Computed values

Task: estimate the DFT (r2SCAN) result for Sr6SnGe2 (space group #71).
Answer: net magnetic moment 0.21 μB/atom

Q: What does DFT (r2SCAN) give for BaCuRu5O11 (space group #186)?
A: The net magnetic moment is 0.00 μB/atom.

Task: estimate the r2SCAN+U result for NiCoTeO6 (space group #102).
Answer: net magnetic moment 0.33 μB/atom

Task: estimate the r2SCAN+U result for UMoO5 (space group #15).
Answer: net magnetic moment 0.29 μB/atom

Q: What does r2SCAN+U+rVV10 give for Tl5Mn3Cl12 (space group #189)?
A: The net magnetic moment is 0.71 μB/atom.

Q: What does DFT (r2SCAN) give for Ca2YRhO6 (space group #14)?
A: The net magnetic moment is 0.20 μB/atom.

Task: estimate the DFT (r2SCAN) result for Ca2AgRh3O8 (space group #160).
Answer: net magnetic moment 0.00 μB/atom

Q: What does r2SCAN+U give for Ba2SrPuO6 (space group P21/c)?
A: The net magnetic moment is 0.00 μB/atom.

Q: What does r2SCAN+U give for Cu6SnO8 (space group Fm-3m)?
A: The net magnetic moment is 0.00 μB/atom.

Q: What does r2SCAN+U give for Y2NiCoO6 (space group P21/c)?
A: The net magnetic moment is 0.30 μB/atom.

Q: What does DFT (r2SCAN) give for Y6Pd2O (space group #14)?
A: The net magnetic moment is 0.12 μB/atom.

Q: What does DFT (r2SCAN) give for Sc2Hf2Sn2C (space group #139)?
A: The net magnetic moment is 0.06 μB/atom.

Q: What does DFT (r2SCAN) give for Ti4Ni2Pd3 (space group #12)?
A: The net magnetic moment is 0.27 μB/atom.

Q: What does r2SCAN+rVV10 give for RbFePuS3 (space group #11)?
A: The net magnetic moment is 0.17 μB/atom.

Q: What does r2SCAN+U give for LiSr3MoO6 (space group #15)?
A: The net magnetic moment is 0.09 μB/atom.

Q: What does r2SCAN+U+rVV10 give for Cs3RbMn2I8 (space group #164)?
A: The net magnetic moment is 0.00 μB/atom.

Task: estimate the DFT (r2SCAN) result for TiCoNiCu (space group F-43m).
Answer: net magnetic moment 0.00 μB/atom

Q: What does r2SCAN+U give for RbCeF4 (space group #62)?
A: The net magnetic moment is 0.17 μB/atom.

Task: estimate the r2SCAN+U result for YPu3O8 (space group #166).
Answer: net magnetic moment 0.92 μB/atom

Q: What does DFT (r2SCAN) give for HfCoNiSn (space group #216)?
A: The net magnetic moment is 0.00 μB/atom.

Q: What does DFT (r2SCAN) give for TlGdW2O8 (space group #164)?
A: The net magnetic moment is 0.58 μB/atom.

Task: estimate the DFT (r2SCAN) result for K2Gd4Cu4S9 (space group #12).
Answer: net magnetic moment 0.00 μB/atom

Q: What does DFT (r2SCAN) give for Ra2SrPaO6 (space group #12)?
A: The net magnetic moment is 0.10 μB/atom.

Q: What does r2SCAN+rVV10 give for Sc2S3-type Yb2Se3?
A: The net magnetic moment is 0.00 μB/atom.